Relaxed structures from a DFT study of Al(CH3)3 adsorbed on Al/Rh-terminated RhAl(110) precovered with 11.9 F per nm²

They can include metastable forms and reference structures, such as a clean host or a free molecule. Learned potentials proposed many of the starting structures, and made any amorphous part.

A slab (Al33C3F12H9Rh32), relaxed in rev-vdW-DF2 with the first 32 atoms held:
89
Lattice="10.3569 0 0 -3.4523 9.7646 0 0 0 25" pbc="T T F"
Rh 0.863 1.221 6
Al 3.452 1.221 6
Rh 6.042 1.221 6
Al 8.631 1.221 6
Al 0 3.662 6
Rh 2.589 3.662 6
Al 5.178 3.662 6
Rh 7.768 3.662 6
Rh -0.863 6.103 6
Al 1.726 6.103 6
Rh 4.315 6.103 6
Al 6.905 6.103 6
Al -1.726 8.544 6
Rh 0.863 8.544 6
Al 3.452 8.544 6
Rh 6.042 8.544 6
Al 0 0 8.114
Rh 2.589 0 8.114
Al 5.178 0 8.114
Rh 7.768 0 8.114
Rh -0.863 2.441 8.114
Al 1.726 2.441 8.114
Rh 4.315 2.441 8.114
Al 6.905 2.441 8.114
Al -1.726 4.882 8.114
Rh 0.863 4.882 8.114
Al 3.452 4.882 8.114
Rh 6.042 4.882 8.114
Rh -2.589 7.324 8.114
Al 0 7.324 8.114
Rh 2.589 7.324 8.114
Al 5.179 7.324 8.114
Rh 0.89 1.212 10.229
Al 3.464 1.205 10.205
Rh 6.015 1.222 10.153
Al 8.597 1.245 10.154
Al -0.002 3.642 10.228
Al 5.202 3.646 10.219
Rh 2.572 3.685 10.233
Rh 7.761 3.696 10.176
Rh -0.812 6.066 10.184
Rh 4.282 6.141 10.225
Al 6.895 6.111 10.197
Al -1.707 8.526 10.209
Rh 0.89 8.491 10.153
Al 3.439 8.574 10.236
Al 1.722 6.113 10.319
Rh 6.036 8.551 10.258
Rh 7.688 0.151 12.107
Rh 4.365 2.354 12.118
Rh 9.429 2.376 12.102
Rh 6.001 4.933 12.117
Rh -2.445 7.205 12.135
Rh -0.692 9.638 12.132
Rh 0.77 4.779 12.367
Al 3.372 4.962 12.431
Rh 2.571 7.553 12.368
Al -3.307 9.698 12.448
Al 8.577 4.791 12.531
Al 1.701 2.372 12.575
Al 5.14 7.496 12.582
Al 0.019 7.245 12.672
Al 5.278 0.16 13.21
F 0.86 1.056 13.719
F 6.079 8.812 13.706
F 2.899 2.542 13.845
F 5.773 3.41 13.869
F 5.565 6.378 13.86
F 8.487 1.877 14.157
F 8.031 4.332 14.201
F 3.306 5.043 14.231
F 0.445 9.645 14.232
H -0.031 3.15 14.413
F 6.162 1.086 14.519
C 0.529 4.088 14.515
F 0.176 7.018 14.478
C 3.152 7.989 14.48
H 3.877 8.814 14.57
Al 1.693 5.909 14.712
Al 7.088 2.714 14.766
H 3.675 7.159 14.974
H 1.41 3.767 15.101
H -0.151 4.682 15.149
H 2.309 8.303 15.116
F 7.078 2.929 16.404
C 1.904 6.032 16.649
H 2.919 5.74 16.961
H 1.722 7.05 17.024
H 1.199 5.369 17.174

A slab (Al33C3F12H9Rh32), relaxed in rev-vdW-DF2 with the first 32 atoms held:
89
Lattice="10.3569 0 0 -3.4523 9.7646 0 0 0 25" pbc="T T F"
Rh 0.863 1.221 6
Al 3.452 1.221 6
Rh 6.042 1.221 6
Al 8.631 1.221 6
Al 0 3.662 6
Rh 2.589 3.662 6
Al 5.178 3.662 6
Rh 7.768 3.662 6
Rh -0.863 6.103 6
Al 1.726 6.103 6
Rh 4.315 6.103 6
Al 6.905 6.103 6
Al -1.726 8.544 6
Rh 0.863 8.544 6
Al 3.452 8.544 6
Rh 6.042 8.544 6
Al 0 0 8.114
Rh 2.589 0 8.114
Al 5.178 0 8.114
Rh 7.768 0 8.114
Rh -0.863 2.441 8.114
Al 1.726 2.441 8.114
Rh 4.315 2.441 8.114
Al 6.905 2.441 8.114
Al -1.726 4.882 8.114
Rh 0.863 4.882 8.114
Al 3.452 4.882 8.114
Rh 6.042 4.882 8.114
Rh -2.589 7.324 8.114
Al 0 7.324 8.114
Rh 2.589 7.324 8.114
Al 5.179 7.324 8.114
Al 3.441 1.227 10.197
Rh 6.007 1.215 10.176
Al 8.596 1.243 10.154
Al 5.201 3.644 10.219
Al -0.032 3.664 10.237
Rh 2.542 3.68 10.224
Rh 7.758 3.686 10.154
Rh -0.804 6.095 10.153
Rh 4.288 6.111 10.232
Al 6.924 6.097 10.206
Al -1.703 8.532 10.209
Rh 0.916 8.508 10.184
Rh 6.059 8.521 10.228
Al 3.471 8.552 10.228
Rh 0.855 1.223 10.258
Al 1.716 6.103 10.319
Rh 7.809 0.081 12.102
Rh 4.255 2.462 12.117
Rh 9.326 2.463 12.107
Rh 6.139 4.864 12.117
Rh -2.412 7.205 12.132
Rh -0.703 9.668 12.135
Rh 0.643 4.821 12.367
Al 3.35 4.932 12.432
Rh 2.657 7.444 12.367
Al 5.248 0.08 12.531
Al -3.342 9.648 12.45
Al 1.55 2.42 12.582
Al 5.237 7.37 12.579
Al 0.082 7.33 12.671
Al 8.512 4.734 13.204
F 0.626 1.094 13.706
F 6.205 8.596 13.723
F 5.474 6.181 13.847
F 2.747 2.393 13.858
F 5.617 3.183 13.866
F 5.498 0.748 14.201
F 7.966 1.133 14.159
F 3.253 4.966 14.233
F -2.037 6.127 14.23
H 3.926 8.743 14.412
F 7.939 3.59 14.513
C 0.427 4.126 14.48
F 0.348 7.257 14.477
C 3.228 7.903 14.515
H -0.103 3.164 14.571
Al 1.899 6.197 14.714
Al 6.712 2.177 14.763
H 1.385 3.916 14.975
H -0.156 4.813 15.113
H 3.824 7.18 15.103
H 2.441 8.348 15.147
F 6.506 2.119 16.401
C 1.852 5.961 16.65
H 2.469 5.106 16.968
H 0.831 5.792 17.026
H 2.238 6.851 17.171

A slab (Al33C3F12H9Rh32), relaxed in rev-vdW-DF2 with the first 32 atoms held:
89
Lattice="10.3569 0 0 -3.4523 9.7646 0 0 0 25" pbc="T T F"
Rh 0.863 1.221 6
Al 3.452 1.221 6
Rh 6.042 1.221 6
Al 8.631 1.221 6
Al 0 3.662 6
Rh 2.589 3.662 6
Al 5.178 3.662 6
Rh 7.768 3.662 6
Rh -0.863 6.103 6
Al 1.726 6.103 6
Rh 4.315 6.103 6
Al 6.905 6.103 6
Al -1.726 8.544 6
Rh 0.863 8.544 6
Al 3.452 8.544 6
Rh 6.042 8.544 6
Al 0 0 8.114
Rh 2.589 0 8.114
Al 5.178 0 8.114
Rh 7.768 0 8.114
Rh -0.863 2.441 8.114
Al 1.726 2.441 8.114
Rh 4.315 2.441 8.114
Al 6.905 2.441 8.114
Al -1.726 4.882 8.114
Rh 0.863 4.882 8.114
Al 3.452 4.882 8.114
Rh 6.042 4.882 8.114
Rh -2.589 7.324 8.114
Al 0 7.324 8.114
Rh 2.589 7.324 8.114
Al 5.179 7.324 8.114
Rh 0.876 1.213 10.167
Al 3.463 1.232 10.218
Rh 6.026 1.206 10.208
Al 8.599 1.228 10.215
Al 5.2 3.63 10.193
Al -0.008 3.663 10.224
Rh 2.571 3.7 10.202
Rh 7.773 3.671 10.184
Rh -0.877 6.095 10.181
Rh 4.279 6.119 10.162
Al 6.886 6.083 10.248
Al -1.685 8.521 10.228
Rh 0.889 8.54 10.177
Rh 6.082 8.519 10.194
Al 3.473 8.579 10.206
Al 1.686 6.139 10.308
Rh 2.565 0.034 12.119
Rh -0.797 2.345 12.146
Rh 4.249 2.523 12.13
Rh 5.84 4.873 12.128
Rh -2.521 7.289 12.17
Rh 4.446 9.707 12.177
Rh 0.78 4.901 12.266
Rh 2.704 7.502 12.291
Al 1.683 2.467 12.413
Al 5.222 7.29 12.439
Al 8.527 4.78 12.457
Al 3.32 5.039 12.609
Al -3.392 9.727 12.579
Al 5.264 0.157 12.68
Al 0.623 7.223 13.661
F 2.481 2.322 13.945
F 6.121 7.224 13.928
F 0.542 9.061 13.914
F 8.258 1.795 13.981
F -1.076 7 13.951
F 5.825 1.216 14.075
F 5.626 3.694 14.091
F 8.014 4.256 14.113
F 0.393 0.095 14.234
H 0.348 4.144 14.198
C 3.452 8.238 14.28
H 4.261 9.006 14.312
F 3.213 4.989 14.45
Al 6.947 2.721 14.645
H 3.884 7.373 14.795
H 2.649 8.648 14.9
C 0.492 3.966 15.321
F 1.226 6.701 15.271
H 0.6 2.878 15.425
H -0.461 4.284 15.769
Al 2 5.096 15.819
F 6.973 2.654 16.296
H 3.66 6.249 17.382
C 2.998 5.372 17.455
H 3.636 4.502 17.677
H 2.338 5.526 18.321

A slab (Al33C3F12H9Rh32), relaxed in rev-vdW-DF2 with the first 32 atoms held:
89
Lattice="10.3569 0 0 -3.4523 9.7646 0 0 0 25" pbc="T T F"
Rh 0.863 1.221 6
Al 3.452 1.221 6
Rh 6.042 1.221 6
Al 8.631 1.221 6
Al 0 3.662 6
Rh 2.589 3.662 6
Al 5.178 3.662 6
Rh 7.768 3.662 6
Rh -0.863 6.103 6
Al 1.726 6.103 6
Rh 4.315 6.103 6
Al 6.905 6.103 6
Al -1.726 8.544 6
Rh 0.863 8.544 6
Al 3.452 8.544 6
Rh 6.042 8.544 6
Al 0 0 8.114
Rh 2.589 0 8.114
Al 5.178 0 8.114
Rh 7.768 0 8.114
Rh -0.863 2.441 8.114
Al 1.726 2.441 8.114
Rh 4.315 2.441 8.114
Al 6.905 2.441 8.114
Al -1.726 4.882 8.114
Rh 0.863 4.882 8.114
Al 3.452 4.882 8.114
Rh 6.042 4.882 8.114
Rh -2.589 7.324 8.114
Al 0 7.324 8.114
Rh 2.589 7.324 8.114
Al 5.179 7.324 8.114
Al 3.444 1.227 10.175
Rh 6.014 1.232 10.181
Al 8.601 1.234 10.164
Rh 0.834 1.252 10.24
Rh 2.584 3.669 10.231
Rh 7.771 3.663 10.152
Rh -0.838 6.095 10.181
Al 1.734 6.112 10.183
Rh 4.339 6.073 10.241
Al 6.93 6.084 10.178
Al -1.73 8.531 10.195
Rh 6.035 8.546 10.207
Rh 0.856 8.551 10.178
Al 3.447 8.552 10.195
Al -0.024 3.683 10.27
Al 5.21 3.651 10.291
Rh 7.698 0.069 12.094
Rh 9.357 2.417 12.147
Rh -2.549 7.279 12.115
Rh 2.502 7.412 12.108
Rh -0.873 9.754 12.094
Rh 4.326 2.361 12.187
Rh 0.83 4.97 12.185
Rh 6.134 4.953 12.193
Al 5.198 7.409 12.464
Al 6.895 9.682 12.492
Al 1.519 2.434 12.607
Al 3.635 4.921 12.592
Al -0.031 7.307 12.716
Al 5.193 0.018 12.783
F 0.504 1.134 13.742
F 4.295 6.475 13.724
F 5.915 8.634 13.743
F 7.806 2.378 13.776
F 2.409 4.824 13.839
F 7.681 4.984 13.831
F 0.558 8.733 13.849
F 2.739 2.331 13.857
Al -0.952 4.797 13.896
Al 6.081 2.485 13.952
F 5.842 0.719 14.395
F -0.668 6.563 14.467
F -0.401 3.837 15.139
F 5.609 3.419 15.242
H -2.535 8.768 15.563
H 2.407 0 15.653
H 1.745 6.411 16.22
C -1.644 9 16.172
H 1.797 8.198 16.293
Al -0.64 7.339 16.555
C 1.326 7.3 16.722
H 7.7 5.708 16.77
H -2.019 9.453 17.105
C -1.726 5.874 17.336
H -1.166 4.93 17.39
H 1.631 7.239 17.779
H -2.013 6.171 18.358

A slab (Al33C3F12H9Rh32), relaxed in rev-vdW-DF2 with the first 32 atoms held:
89
Lattice="10.3569 0 0 -3.4523 9.7646 0 0 0 25" pbc="T T F"
Rh 0.863 1.221 6
Al 3.452 1.221 6
Rh 6.042 1.221 6
Al 8.631 1.221 6
Al 0 3.662 6
Rh 2.589 3.662 6
Al 5.178 3.662 6
Rh 7.768 3.662 6
Rh -0.863 6.103 6
Al 1.726 6.103 6
Rh 4.315 6.103 6
Al 6.905 6.103 6
Al -1.726 8.544 6
Rh 0.863 8.544 6
Al 3.452 8.544 6
Rh 6.042 8.544 6
Al 0 0 8.114
Rh 2.589 0 8.114
Al 5.178 0 8.114
Rh 7.768 0 8.114
Rh -0.863 2.441 8.114
Al 1.726 2.441 8.114
Rh 4.315 2.441 8.114
Al 6.905 2.441 8.114
Al -1.726 4.882 8.114
Rh 0.863 4.882 8.114
Al 3.452 4.882 8.114
Rh 6.042 4.882 8.114
Rh -2.589 7.324 8.114
Al 0 7.324 8.114
Rh 2.589 7.324 8.114
Al 5.179 7.324 8.114
Rh 6.043 8.549 10.137
Rh 0.881 1.224 10.192
Al 3.475 1.224 10.224
Rh 6.036 1.182 10.22
Al 8.614 1.243 10.187
Al 5.196 3.63 10.219
Al -0.015 3.652 10.243
Rh 2.561 3.686 10.172
Rh 7.763 3.692 10.193
Rh -0.843 6.09 10.24
Rh 4.277 6.1 10.202
Al 6.895 6.108 10.188
Rh 0.897 8.509 10.199
Al 3.464 8.55 10.23
Al -1.705 8.561 10.196
Al 1.707 6.109 10.301
Rh 5.975 4.939 12.112
Rh 7.647 7.471 12.073
Rh -0.779 9.688 12.145
Rh 4.545 9.705 12.126
Rh 9.51 2.321 12.157
Rh 4.208 2.563 12.161
Rh 2.621 7.445 12.335
Al 1.726 2.425 12.411
Rh 0.826 4.801 12.351
Al 8.617 4.843 12.512
Al 3.363 4.92 12.531
Al 5.14 7.338 12.5
Al 5.308 0.131 12.682
Al -0.027 7.244 12.777
Al 0.165 0.048 13.083
F -1.573 6.319 13.658
F 6.6 0.893 13.809
F 1.29 1.417 13.896
F 7.547 4.173 13.877
F 5.597 6.446 13.928
F 4.172 0.134 14.012
F 5.378 2.963 14.059
F 8.67 2.073 14.247
F 3.319 4.977 14.345
C 3.242 7.92 14.447
H 4.1 8.614 14.421
H -0.179 3.438 14.474
C 0.48 4.315 14.505
F 0.46 7.282 14.535
Al 6.997 2.53 14.604
F 6.555 9.166 14.555
Al 1.88 6.103 14.814
H 2.468 8.471 15.001
H 1.329 3.929 15.096
H -0.103 5.029 15.111
H 3.694 7.137 15.085
F 6.922 2.542 16.254
C 1.963 6.067 16.76
H 2.809 5.456 17.113
H 1.048 5.651 17.209
H 2.091 7.077 17.179

A slab (Al32F12Rh32), relaxed in rev-vdW-DF2 with the first 32 atoms held:
76
Lattice="10.3569 0 0 -3.4523 9.7646 0 0 0 25" pbc="T T F"
Rh 0.863 1.221 6
Al 3.452 1.221 6
Rh 6.042 1.221 6
Al 8.631 1.221 6
Al 0 3.662 6
Rh 2.589 3.662 6
Al 5.178 3.662 6
Rh 7.768 3.662 6
Rh -0.863 6.103 6
Al 1.726 6.103 6
Rh 4.315 6.103 6
Al 6.905 6.103 6
Al -1.726 8.544 6
Rh 0.863 8.544 6
Al 3.452 8.544 6
Rh 6.042 8.544 6
Al 0 0 8.114
Rh 2.589 0 8.114
Al 5.178 0 8.114
Rh 7.768 0 8.114
Rh -0.863 2.441 8.114
Al 1.726 2.441 8.114
Rh 4.315 2.441 8.114
Al 6.905 2.441 8.114
Al -1.726 4.882 8.114
Rh 0.863 4.882 8.114
Al 3.452 4.882 8.114
Rh 6.042 4.882 8.114
Rh -2.589 7.324 8.114
Al 0 7.324 8.114
Rh 2.589 7.324 8.114
Al 5.179 7.324 8.114
Rh 6.049 8.545 10.128
Rh 0.871 1.211 10.196
Al 3.475 1.24 10.231
Rh 6.05 1.182 10.244
Al 8.617 1.238 10.21
Al -0.013 3.647 10.229
Al 5.188 3.636 10.201
Rh 2.587 3.662 10.152
Rh 7.772 3.681 10.184
Al 1.721 6.102 10.201
Rh 4.303 6.098 10.199
Al 6.905 6.111 10.194
Rh 0.844 8.546 10.201
Al 3.465 8.547 10.235
Al -1.73 8.565 10.235
Rh -0.869 6.119 10.255
Rh 0.876 4.87 12.142
Rh 6.003 4.899 12.101
Rh 2.643 0.001 12.187
Rh 9.51 2.341 12.185
Rh 4.212 2.627 12.168
Rh 2.572 7.311 12.154
Rh 7.584 7.444 12.152
Rh 4.626 9.639 12.171
Al 1.7 2.469 12.401
Al 8.625 4.808 12.536
Al 5.106 7.253 12.496
Al 5.559 0.245 12.623
Al -0.194 7.258 12.614
Al 3.411 4.929 12.917
Al 0.138 0.005 13.193
F -1.278 6.175 13.75
F 4.246 0.114 13.76
F 1.043 7.386 13.833
F 1.26 1.419 13.868
F 7.476 4.183 13.866
F 4.527 6.114 13.9
F 6.731 0.75 13.988
F 5.422 2.8 14.092
F 2.294 4.54 14.18
F 8.746 2.166 14.264
Al 7.059 2.485 14.67
F 6.75 9.053 14.686
F 6.993 2.59 16.311
